Computed values

DFT (r2SCAN) predicts that H interstitial in a stack of amorphous HfO₂ between two TiN(001) electrodes with 5.2 more O per nm² (6.1 Å from the electrode's outer plane at interface 1, in the amorphous HfO2, 8.6×10¹³ per cm²) (remark: one site in one model; includes a wider rearrangement of the stack; only one void was searched; not checked against measurements) has a formation energy at the electrode's Fermi level (against H2 molecules) of -0.36 eV. DFT (r2SCAN) gives an extra H atom at an interstitial site in a stack of amorphous HfO₂ between TaN(001) electrodes (3.2 Å inside the electrode from interface 1, 8.0×10¹³ per cm²) (remark: one site in one model; includes a wider rearrangement of the stack; not checked against measurements) a formation energy at the electrode's Fermi level (against H2 molecules) of 1.47 eV. DFT-PBEsol gives C on O's site in a stack of amorphous SiO2 between TiN(001) electrodes with 1.7 more O per nm² (2.7 Å from the electrode's outer plane at interface 1, at a site bonded to 2 Si + 1 Ti, 8.6×10¹³ per cm²) (remark: one site in one model; the defect moves or rebonds away from this site; includes another atom's leaving its site; not checked against measurements) a formation energy at the electrode's Fermi level (against graphite and O2 molecules) of 6.29 eV. hybrid DFT (HSE06) predicts that Hf-site Al in O-enriched W(110)/m-HfO₂(010)/W(110) (+5.6 O/nm²) (3.0 Å from the electrode's outer plane at interface 1, in the monoclinic HfO2, at a site bonded to 6 O, 9.4×10¹³ per cm²) (remark: one site in one model; a hybrid's energy for a metal is a doubtful reference; not checked against measurements) has a formation energy at the electrode's Fermi level (against fcc Al and hcp Hf) of 1.92 eV. DFT (r2SCAN) predicts that Al on Hf's site in a stack of amorphous HfO2 between Ti3AlC(001) electrodes (9.1 Å from the electrode's outer plane at interface 2, in the amorphous HfO2, at a site bonded to 7 O, 7.2×10¹³ per cm²) (remark: one site in one model; not checked against measurements) has a formation energy at the electrode's Fermi level (against fcc Al and hcp Hf) of 0.77 eV. LAK gives Al on Si's site in a stack of amorphous SiO2 between Ru(0001) electrodes with 1.1 more O per nm² (5.0 Å from the electrode's outer plane at interface 1, in the amorphous SiO2, at a site bonded to 4 O, 10.5×10¹³ per cm²) (remark: one site in one model; includes another atom's leaving its site; includes a wider rearrangement of the stack; not checked against measurements) a formation energy at the electrode's Fermi level (against fcc Al and Si) of -0.90 eV. LAK predicts that an O vacancy in an Mo(110)/amorphous Al₂O₃/Mo(110) stack with 6.2 more O per nm² (6.0 Å from the electrode's outer plane at interface 1, in the amorphous Al2O3, at a site bonded to 3 Al, 8.9×10¹³ per cm²) (remark: one site in one model; includes a wider rearrangement of the stack; a lone defect's would differ; not checked against measurements) has a formation energy at the electrode's Fermi level (against O2 molecules) of 5.67 eV, a scavenging energy to move this site's O into the electrode (negative if favourable) (between the electrode's inner atoms) of 4.65 eV and an energy to move this site's O to the nearer interface (negative if favourable) of 1.02 eV. hybrid DFT (HSE06) predicts that F_O point defect in a-HfO₂ sandwiched by Pt(111) contacts (2.7 Å from the electrode's outer plane at interface 1, at a site bonded to 2 Hf + 1 Pt, 9.9×10¹³ per cm²) (remark: one site in one model; run without spin; not checked against measurements) has a formation energy at the electrode's Fermi level (against F2 molecules and O2 molecules) of -0.87 eV. LAK predicts that chlorine on oxygen's site in a stack of monoclinic ZrO₂(010) sandwiched between TiN(001) electrodes with 5.5 more oxygen atoms per nm² (10.4 Å from the electrode's outer plane at interface 1, in the monoclinic ZrO2, at a site bonded to 3 Zr, 9.2×10¹³ per cm²) (remark: one site in one model; not checked against measurements) has a formation energy at the electrode's Fermi level (against Cl2 molecules and O2 molecules) of 4.67 eV. DFT (r2SCAN) gives an O vacancy in an Mo(110)/amorphous SiO₂/Mo(110) stack with 1.8 more O per nm² (5.6 Å from the electrode's outer plane at interface 1, in the amorphous SiO2, at a site bonded to 2 Si, 8.9×10¹³ per cm²) (remark: one site in one model; includes a wider rearrangement of the stack; not checked against measurements) a formation energy at the electrode's Fermi level (against O2 molecules) of 5.71 eV, a scavenging energy to move this site's O into the electrode (negative if favourable) (between the electrode's inner atoms) of 4.74 eV and an energy to move this site's O to the nearer interface (negative if favourable) of 1.58 eV. DFT (r2SCAN) predicts that V_O in Ru(0001)/a-HfO₂/Ru(0001) (7.3 Å from the electrode's outer plane at interface 2, in the amorphous HfO2, at a site bonded to 4 Hf, 10.5×10¹³ per cm²) (remark: one site in one model; includes another atom's leaving its site; includes a wider rearrangement of the stack; a lone defect's would differ; not checked against measurements) has a formation energy at the electrode's Fermi level (against O2 molecules) of 5.03 eV, a scavenging energy to move this site's O into the electrode (negative if favourable) (between the electrode's inner atoms) of 5.94 eV and an energy to move this site's O to the nearer interface (negative if favourable) of 1.76 eV. DFT (r2SCAN) gives Al at Hf's lattice site in an m-HfO₂(001) stack between TaC(001) electrodes (2.2 Å from the electrode's outer plane at interface 1, at a site bonded to 1 C + 5 O, 7.5×10¹³ per cm²) (remark: one site in one model; not checked against measurements) a formation energy at the electrode's Fermi level (against fcc Al and hcp Hf) of 1.39 eV. DFT-PBEsol gives W on Zr's site in a stack of orthorhombic Hf0.5Zr0.5O2 between W(001) electrodes with 6.0 more O per nm² (2.6 Å from the electrode's outer plane at interface 1, at a site bonded to 7 O, 7.5×10¹³ per cm²) (remark: one site in one model; not checked against measurements) a formation energy at the electrode's Fermi level (against bcc W and hcp Zr) of 5.32 eV. LAK gives O_i in a stack of amorphous SiO₂ between W(110) electrodes at 1.8 excess O per square nanometre (8.6 Å from the electrode's outer plane at interface 2, in the amorphous SiO2, 8.8×10¹³ per cm²) (remark: one site in one model; a lone defect's would differ; only one void was searched; not checked against measurements) a formation energy at the electrode's Fermi level (against O2 molecules) of 0.66 eV. DFT (r2SCAN) gives the Al-for-Zr substitution in a metal-insulator-metal structure (TiN(111) electrodes, orthorhombic Hf₀.₅Zr₀.₅O₂, 5.6 excess O per nm²) (5.4 Å from the electrode's outer plane at interface 1, in the orthorhombic Hf0.5Zr0.5O2, at a site bonded to 7 O, 6.3×10¹³ per cm²) (remark: one site in one model; not checked against measurements) a formation energy at the electrode's Fermi level (against fcc Al and hcp Zr) of 1.31 eV. DFT (r2SCAN) predicts that an O vacancy in an Mo(110)/monoclinic HfO₂(010)/Mo(110) stack with 5.6 more O per nm² (6.8 Å from the electrode's outer plane at interface 1, in the monoclinic HfO2, at a site bonded to 4 Hf, 9.4×10¹³ per cm²) (remark: one site in one model; not checked against measurements) has a formation energy at the electrode's Fermi level (against O2 molecules) of 6.76 eV, a scavenging energy to move this site's O into the electrode (negative if favourable) (between the electrode's inner atoms) of 5.91 eV and an energy to move this site's O to the nearer interface (negative if favourable) of 2.86 eV. LAK predicts that interstitial F in a stack of amorphous Al2O3 between W(110) electrodes with 6.2 more O per nm² (1.8 Å from the electrode's outer plane at interface 1, 8.8×10¹³ per cm²) (remark: one site in one model; not checked against measurements) has a formation energy at the electrode's Fermi level (against F2 molecules) of -4.33 eV. DFT-PBEsol predicts that La on Al's site in a stack of amorphous Al2O3 between TiN(001) electrodes with 5.2 more O per nm² (3.6 Å from the electrode's outer plane at interface 1, in the amorphous Al2O3, at a site bonded to 1 N + 5 O, 8.6×10¹³ per cm²) (remark: one site in one model; the defect moves or rebonds away from this site; includes a wider rearrangement of the stack; not checked against measurements) has a formation energy at the electrode's Fermi level (against double hcp La and fcc Al) of -2.14 eV. DFT (r2SCAN) predicts that the N vacancy in TaN(001)/a-SiO₂/TaN(001) with Δn_O = +4.0 nm⁻² (in the electrode's outer plane at interface 1, at a site bonded to 5 Ta, 8.0×10¹³ per cm²) (remark: one site in one model; not checked against measurements) has a formation energy at the electrode's Fermi level (against N2 molecules) of 2.47 eV. DFT-PBEsol gives Cl in place of O in the a-Al₂O₃ stack between TaN(001) electrodes, with an added 4.8 O/nm² (2.0 Å from the electrode's outer plane at interface 1, at a site bonded to 2 Al + 1 Ta, 8.0×10¹³ per cm²) (remark: one site in one model; not checked against measurements) a formation energy at the electrode's Fermi level (against Cl2 molecules and O2 molecules) of 3.44 eV. DFT (r2SCAN) predicts that V_O in Ru(0001)/a-Al₂O₃/Ru(0001) (2.2 Å from the electrode's outer plane at interface 2, at a site bonded to 2 Al + 1 Ru, 10.5×10¹³ per cm²) (remark: one site in one model; not checked against measurements) has a formation energy at the electrode's Fermi level (against O2 molecules) of 4.21 eV, a scavenging energy to move this site's O into the electrode (negative if favourable) (between the electrode's inner atoms) of 5.14 eV and an energy to move this site's O to the nearer interface (negative if favourable) of 1.05 eV. DFT-PBEsol predicts that Al on Ti's site in a stack of amorphous Ta2O5 between TiN(001) electrodes with 5.2 more O per nm² (in the electrode's outer plane at interface 1, at a site bonded to 5 N + 1 O, 8.6×10¹³ per cm²) (remark: one site in one model; not checked against measurements) has a formation energy at the electrode's Fermi level (against fcc Al and hcp Ti) of 1.82 eV.